Calculated properties

PBEsol predicts that the [1-10]-oriented step edge on the (110) face of Cu (space group Fm-3m) (single-layer height, without reconstruction) (remark: the same calculation in r2SCAN+rVV10 missed its lab check; not converged with the slab's thickness or the k-mesh) has a step formation energy β per unit length extrapolated to infinite terrace width from 5.4–16.1 Å wide terraces of 2.3 meV/Å.